Calculations on a freestanding Hf0.5Zr0.5O2 membrane with (100) faces and 6 cation layers, derived from the centrosymmetric Pbcn polymorph (indexed on a 4.9 × 5.7 × 5.2 Å cell, Hf and Zr in alternate planes, with 1 × (O replaced by NH) on each face per 30 Å² cell) with r2SCAN+rVV10 (remark: not checked against measurements; it may have no barrier to the lower form; only metastable) yield a surface energy (mean of both faces, relative to the crystal and free NH3 and H2O at 0 K) of 2.86 J m⁻², an energy measured from bulk monoclinic (P21/c) and reservoirs of free NH3 and H2O at 0 K of 1015.0 meV per cation and a relative energy (vs. this slab's lowest-energy structure found) of 61 meV per cation.
Calculations on a free-standing (201) film of 8 cation layers cut from antipolar orthorhombic (Pbca) HfO2 (indexed on a 10.0 × 5.2 × 5.0 Å cell, with 3 H2O taken up on each face per 74 Å² cell) with PBEsol on r2SCAN+rVV10 geometries (remark: the same calculation in r2SCAN+rVV10 missed its lab check) yield a surface energy (mean of both faces, relative to the crystal and free H2O at 0 K) of 0.49 J m⁻² and an E_ads per H2O on the clean slab (negative if exothermic) of -1.730 eV.